Within r2SCAN, CoNb3C in Cmcm, #63 is found to have an electron occupation of the 4d subshell per niobium atom of 4.1, a normalized first moment of the occupied Nb 4d projected density of states about EF of -2.67 eV, an electron occupation of the 3d subshell per cobalt atom of 7.7, a normalized first moment of the occupied Co 3d projected density of states about EF of -2.48 eV, an electron occupation of the 2p subshell per carbon atom of 3.2 and a normalized first moment of the occupied C 2p projected density of states about EF of -4.26 eV.
SnCu2Sr2 in C2/c, #15 was studied in r2SCAN, where its electron occupation of the 3d subshell per copper atom equals 9.8, its normalized first moment of the occupied Cu 3d projected density of states about EF equals -2.97 eV, its electron occupation of the 5s subshell per tin atom equals 1.7, its normalized first moment of the occupied Sn 5s projected density of states about EF equals -7.36 eV, its electron occupation of the 5p subshell per tin atom equals 4.0 and its normalized first moment of the occupied Sn 5p projected density of states about EF equals -2.06 eV.
MnK3Br5 in I4/mcm, #140 was studied in r2SCAN+U+rVV10, where its electron occupation of the 3p subshell per potassium atom equals 6.0, its occupied K 3p band centre relative to the VBM equals -12.45 eV, its electron occupation of the 3d subshell per manganese atom equals 5.2, its occupied Mn 3d band centre relative to the VBM equals -3.15 eV, its electron occupation of the 4p subshell per bromine atom equals 5.7 and its occupied Br 4p band centre relative to the VBM equals -1.58 eV.
Within r2SCAN, Y3RhPt2GaSn2 in Amm2 is found to have an electron occupation of the 4d subshell per yttrium atom of 2.1, a normalized first moment of the occupied Y 4d projected density of states about EF of -2.69 eV, an electron occupation of the 4d subshell per rhodium atom of 8.4, a normalized first moment of the occupied Rh 4d projected density of states about EF of -2.48 eV, an electron occupation of the 5d subshell per platinum atom of 9.0 and a normalized first moment of the occupied Pt 5d projected density of states about EF of -3.51 eV.
RhNb8Ta2 in C2/m, #12 was studied in r2SCAN, where its electron occupation of the 5d subshell per tantalum atom equals 4.0, its normalized first moment of the occupied Ta 5d projected density of states about EF equals -1.71 eV, its electron occupation of the 4d subshell per niobium atom equals 4.2, its normalized first moment of the occupied Nb 4d projected density of states about EF equals -1.83 eV, its electron occupation of the 4d subshell per rhodium atom equals 8.1 and its normalized first moment of the occupied Rh 4d projected density of states about EF equals -3.20 eV.
Within r2SCAN, SnAl4Ni15 in P4/mmm, #123 is found to have an electron occupation of the 3d subshell per nickel atom of 8.9, a normalized first moment of the occupied Ni 3d projected density of states about EF of -2.02 eV, an electron occupation of the 3p subshell per aluminum atom of 2.4, a normalized first moment of the occupied Al 3p projected density of states about EF of -4.34 eV, an electron occupation of the 5s subshell per tin atom of 1.5 and a normalized first moment of the occupied Sn 5s projected density of states about EF of -8.58 eV.
FeKPO4 in P21/c, #14 was studied in r2SCAN+U, where its electron occupation of the 3p subshell per potassium atom equals 6.0, its occupied K 3p band centre relative to the VBM equals -12.77 eV, its electron occupation of the 3d subshell per iron atom equals 6.2, its occupied Fe 3d band centre relative to the VBM equals -3.43 eV, its electron occupation of the 3p subshell per phosphorus atom equals 1.1 and its occupied P 3p band centre relative to the VBM equals -6.47 eV.
Within r2SCAN, RuYbSr2O6 in P21/c, #14 is found to have an electron occupation of the 5d subshell per ytterbium atom of 1.3, an occupied Yb 5d band centre relative to the VBM of -3.08 eV, an electron occupation of the 4f subshell per ytterbium atom of 13, an occupied Yb 4f band centre relative to the VBM of -1.42 eV, an electron occupation of the 4d subshell per ruthenium atom of 5.5 and an occupied Ru 4d band centre relative to the VBM of -4.17 eV.
CrIr in Pnma was studied in r2SCAN, where its electron occupation of the 3d subshell per chromium atom equals 5.0, its normalized first moment of the occupied Cr 3d projected density of states about EF equals -2.39 eV, its electron occupation of the 5d subshell per iridium atom equals 7.9 and its normalized first moment of the occupied Ir 5d projected density of states about EF equals -3.70 eV.
GaCoTi in P-62m, #189 was studied in r2SCAN, where its electron occupation of the 3d subshell per titanium atom equals 2.9, its normalized first moment of the occupied Ti 3d projected density of states about EF equals -1.82 eV, its electron occupation of the 3d subshell per cobalt atom equals 7.9, its normalized first moment of the occupied Co 3d projected density of states about EF equals -1.78 eV, its electron occupation of the 4s subshell per gallium atom equals 1.2 and its normalized first moment of the occupied Ga 4s projected density of states about EF equals -6.96 eV.
Within r2SCAN, Ga3Y5 in P63/mcm, #193 is found to have an electron occupation of the 4d subshell per yttrium atom of 1.9, a normalized first moment of the occupied Y 4d projected density of states about EF of -1.27 eV, an electron occupation of the 4s subshell per gallium atom of 1.2, a normalized first moment of the occupied Ga 4s projected density of states about EF of -5.81 eV, an electron occupation of the 4p subshell per gallium atom of 2.6 and a normalized first moment of the occupied Ga 4p projected density of states about EF of -1.16 eV.
Zr2RuAu in P4/mmm was studied in r2SCAN, where its electron occupation of the 4d subshell per zirconium atom equals 3.0, its normalized first moment of the occupied Zr 4d projected density of states about EF equals -2.59 eV, its electron occupation of the 4d subshell per ruthenium atom equals 7.4, its normalized first moment of the occupied Ru 4d projected density of states about EF equals -2.83 eV, its electron occupation of the 5d subshell per gold atom equals 9.5 and its normalized first moment of the occupied Au 5d projected density of states about EF equals -5.26 eV.
Within r2SCAN, Ca2Cl2S2O8 in C2/m, #12 is found to have an electron occupation of the 3p subshell per sulfur atom of 1.2, an occupied S 3p band centre relative to the VBM of -6.05 eV, an electron occupation of the 3p subshell per chlorine atom of 4.8, an occupied Cl 3p band centre relative to the VBM of -2.69 eV, an electron occupation of the 2p subshell per oxygen atom of 5.0 and an occupied O 2p band centre relative to the VBM of -2.71 eV.
Co2Ir in C2/m was studied in r2SCAN, where its electron occupation of the 3d subshell per cobalt atom equals 7.6, its normalized first moment of the occupied Co 3d projected density of states about EF equals -2.99 eV, its electron occupation of the 5d subshell per iridium atom equals 8.1 and its normalized first moment of the occupied Ir 5d projected density of states about EF equals -3.48 eV.
Within r2SCAN+rVV10, Bi2ZnCa2 in P21/c, #14 is found to have an electron occupation of the 3d subshell per zinc atom of 10, an occupied Zn 3d band centre relative to the VBM of -7.94 eV, an electron occupation of the 6s subshell per bismuth atom of 1.8, an occupied Bi 6s band centre relative to the VBM of -11.07 eV, an electron occupation of the 6p subshell per bismuth atom of 4.7 and an occupied Bi 6p band centre relative to the VBM of -2.30 eV.
Zr2CoNaF11 in C2/m, #12 was studied in r2SCAN+U, where its electron occupation of the 3d subshell per cobalt atom equals 7.1, its occupied Co 3d band centre relative to the VBM equals -1.97 eV, its electron occupation of the 4d subshell per zirconium atom equals 1.5, its occupied Zr 4d band centre relative to the VBM equals -4.94 eV, its electron occupation of the 2p subshell per fluorine atom equals 5.6 and its occupied F 2p band centre relative to the VBM equals -3.79 eV.
Within r2SCAN, CaTl2F8 in C2/m, #12 is found to have an electron occupation of the 6s subshell per thallium atom of 0.6, an occupied Tl 6s band centre relative to the VBM of -4.21 eV, an electron occupation of the 6p subshell per thallium atom of 0.5, an occupied Tl 6p band centre relative to the VBM of -2.14 eV, an electron occupation of the 2p subshell per fluorine atom of 5.6 and an occupied F 2p band centre relative to the VBM of -1.10 eV.
W3V8Ti in P3m1, #156 was studied in r2SCAN, where its electron occupation of the 3d subshell per titanium atom equals 2.8, its normalized first moment of the occupied Ti 3d projected density of states about EF equals -1.31 eV, its electron occupation of the 3d subshell per vanadium atom equals 4.0, its normalized first moment of the occupied V 3d projected density of states about EF equals -1.64 eV, its electron occupation of the 5d subshell per tungsten atom equals 5.0 and its normalized first moment of the occupied W 5d projected density of states about EF equals -2.14 eV.
Within r2SCAN+U+rVV10, Ni2GeB2O6 in R-3, #148 is found to have an electron occupation of the 3d subshell per nickel atom of 8.2, an occupied Ni 3d band centre relative to the VBM of -3.55 eV, an electron occupation of the 4s subshell per germanium atom of 1.9, an occupied Ge 4s band centre relative to the VBM of -4.97 eV, an electron occupation of the 4p subshell per germanium atom of 1.0 and an occupied Ge 4p band centre relative to the VBM of -4.86 eV.
Within r2SCAN, OsNiNpU in F-43m, #216 is found to have an electron occupation of the 5f subshell per neptunium atom of 4.2, a normalized first moment of the occupied Np 5f projected density of states about EF of -1.02 eV, an electron occupation of the 3d subshell per nickel atom of 8.7, a normalized first moment of the occupied Ni 3d projected density of states about EF of -1.89 eV, an electron occupation of the 5d subshell per osmium atom of 6.7 and a normalized first moment of the occupied Os 5d projected density of states about EF of -2.68 eV.
Within r2SCAN, La4Cu4O4SeS3 in P4mm is found to have an electron occupation of the 2p subshell per oxygen atom of 4.6, an occupied O 2p band centre relative to the VBM of -3.46 eV, an electron occupation of the 4p subshell per selenium atom of 4.8, an occupied Se 4p band centre relative to the VBM of -3.34 eV, an electron occupation of the 3p subshell per sulfur atom of 4.9 and an occupied S 3p band centre relative to the VBM of -3.85 eV.
Within r2SCAN, ZnCoSc2 in Fm-3m, #225 is found to have an electron occupation of the 3d subshell per scandium atom of 2.1, a normalized first moment of the occupied Sc 3d projected density of states about EF of -1.57 eV, an electron occupation of the 3d subshell per cobalt atom of 7.8, a normalized first moment of the occupied Co 3d projected density of states about EF of -1.97 eV, an electron occupation of the 3d subshell per zinc atom of 9.9 and a normalized first moment of the occupied Zn 3d projected density of states about EF of -7.25 eV.
Within r2SCAN, Zn11NiHf in C2/m, #12 is found to have an electron occupation of the 5d subshell per hafnium atom of 3.9, a normalized first moment of the occupied Hf 5d projected density of states about EF of -2.08 eV, an electron occupation of the 3d subshell per nickel atom of 9.1, a normalized first moment of the occupied Ni 3d projected density of states about EF of -1.83 eV, an electron occupation of the 3d subshell per zinc atom of 10 and a normalized first moment of the occupied Zn 3d projected density of states about EF of -7.78 eV.
Zr2Mn3Ga in R-3m was studied in r2SCAN, where its electron occupation of the 4d subshell per zirconium atom equals 3.2, its normalized first moment of the occupied Zr 4d projected density of states about EF equals -1.54 eV, its electron occupation of the 3d subshell per manganese atom equals 5.6, its normalized first moment of the occupied Mn 3d projected density of states about EF equals -2.88 eV, its electron occupation of the 4s subshell per gallium atom equals 1.3 and its normalized first moment of the occupied Ga 4s projected density of states about EF equals -7.12 eV.